Calculated properties

ZrSi4C3Ge2 (R3m) | r2SCAN+rVV10 | near-Fermi-level density of states (DOS, window half-width ≈ 0.2 eV): 0.275 states/eV per atom
Zr4HfN5 (C2/m) | r²SCAN | near-Fermi-level density of states (DOS, window half-width ≈ 0.2 eV): 0.326 states/eV per atom
L11 CoPt | LDA | near-Fermi-level density of states (DOS, window half-width ≈ 0.2 eV): 1.065 states/eV per atom | average Fermi velocity: 3.961 10⁵ m/s | spin polarization P close to the Fermi level: -61.58 % | maximum local spin moment: 1.827 μ_B; vs expt.: CoPt (CuAuI type, P4/mmm): ordered moment = 1.6 μB (for Co, atomically ordered)
AuTe2I (Pmma) | LAK (remark: doubtful) | near-Fermi-level density of states (DOS, window half-width ≈ 0.2 eV): 0.118 states/eV per atom
Ni3Ga4 (C2/m), +3% shear strain between [010] and [100] | LDA | near-Fermi-level density of states (DOS, window half-width ≈ 0.2 eV): 0.458 states/eV per atom
HfMoSe2Te2, sheet | r²SCAN | near-Fermi-level density of states (DOS, window half-width ≈ 0.2 eV): 0.541 states/eV per atom
AgAuMg2 (Fm-3m), ε_biax = -1.5% in the (111) plane | LDA | near-Fermi-level density of states (DOS, window half-width ≈ 0.2 eV): 0.257 states/eV per atom | average Fermi velocity: 12.93 10⁵ m/s | direction-averaged in-plane stress σip (positive for tension): -3.148 GPa
tetragonal LaC2 (I4/mmm), at 6 GPa | PBE | near-Fermi-level density of states (DOS, window half-width ≈ 0.2 eV): 0.326 states/eV per atom | average Fermi velocity: 7.458 10⁵ m/s | ħω_p (directional average): 5.858 eV | ħω_p,ab: 5.418 eV | intraband plasma frequency ωp (E ∥ c): 6.652 eV | direction-averaged resistivity scaling figure of merit (ρ0λ): 12.02 10⁻¹⁶ Ω m²
WNbS2Se2, two-dimensional crystal, biaxial in-plane strain ε = -0.75% | PBEsol | near-Fermi-level density of states (DOS, window half-width ≈ 0.2 eV): 0.556 states/eV per atom | ΔE vs. the undeformed cell: 1.858 meV per atom | mean normal membrane stress (tension positive): -1.144 N/m
Si2CGe (Pmn2_1), ε_biax = +1.5% in the (001) plane | PBEsol | near-Fermi-level density of states (DOS, window half-width ≈ 0.2 eV): 0.124 states/eV per atom | ΔE vs. the undeformed cell: 4.124 meV per atom | direction-averaged in-plane stress σip (positive for tension): 3.042 GPa
In4AsSb3 (Cmmm) | LDA | near-Fermi-level density of states (DOS, window half-width ≈ 0.2 eV): 0.542 states/eV per atom
GaCr2As (P2_1), shear strain of +6.75% between the [100] and [010] directions | LDA | near-Fermi-level density of states (DOS, window half-width ≈ 0.2 eV): 1.101 states/eV per atom | spin polarization P close to the Fermi level: 14.58 % | maximum local spin moment: 0.668 μ_B
SnPtSSe3 (P3m1) | LDA (remark: doubtful) | near-Fermi-level density of states (DOS, window half-width ≈ 0.2 eV): 0.102 states/eV per atom
Fe2AsI (P-6m2), on the lattice of Fe2AsBr | PBEsol | near-Fermi-level density of states (DOS, window half-width ≈ 0.2 eV): 0.933 states/eV per atom | average Fermi velocity: 1.859 10⁵ m/s | spin polarization P close to the Fermi level: -56.62 % | maximum local spin moment: 1.722 μ_B
Hg3S2Te (I4/mmm) | PBE | near-Fermi-level density of states (DOS, window half-width ≈ 0.2 eV): 0.446 states/eV per atom
AlBNAs (Pmm2) | PBEsol | near-Fermi-level density of states (DOS, window half-width ≈ 0.2 eV): 0.204 states/eV per atom | average Fermi velocity: 8.235 10⁵ m/s
NbSe2, two-dimensional crystal, biaxial in-plane strain ε = +1.2% | PBEsol | near-Fermi-level density of states (DOS, window half-width ≈ 0.2 eV): 0.884 states/eV per atom | ΔE vs. the undeformed cell: 3.364 meV per atom | mean normal membrane stress (tension positive): 1.455 N/m
CoWHfSi2 (I-4m2), ε_biax = +3% in the (001) plane | r2SCAN+rVV10 | near-Fermi-level density of states (DOS, window half-width ≈ 0.2 eV): 0.644 states/eV per atom | spin polarization P close to the Fermi level: -12.16 % | maximum local spin moment: 1.331 μ_B
Bi2GaAl (P4/mmm) | PBEsol | near-Fermi-level density of states (DOS, window half-width ≈ 0.2 eV): 0.554 states/eV per atom
TaBiSe4 (P-6m2) | LDA | near-Fermi-level density of states (DOS, window half-width ≈ 0.2 eV): 0.718 states/eV per atom
VMoS2Se2 (P3m1) | PBE+D3(BJ) | near-Fermi-level density of states (DOS, window half-width ≈ 0.2 eV): 0.295 states/eV per atom | spin polarization P close to the Fermi level: -36.98 % | maximum local spin moment: 0.729 μ_B
BiPt2 (P4/nmm) | PBEsol | near-Fermi-level density of states (DOS, window half-width ≈ 0.2 eV): 0.511 states/eV per atom
Ti3Hf2B2C3 (Cm), +1% equibiaxial strain in (010), other strain components zero | PBE | near-Fermi-level density of states (DOS, window half-width ≈ 0.2 eV): 0.314 states/eV per atom | ΔE vs. the undeformed cell: 3.310 meV per atom | direction-averaged in-plane stress σip (positive for tension): 5.067 GPa
Zr2Ti3N5 (R-3m), -1% biaxial strain in the (0001) plane | AM05 | near-Fermi-level density of states (DOS, window half-width ≈ 0.2 eV): 0.383 states/eV per atom | ΔE vs. the undeformed cell: 3.055 meV per atom | direction-averaged in-plane stress σip (positive for tension): -4.845 GPa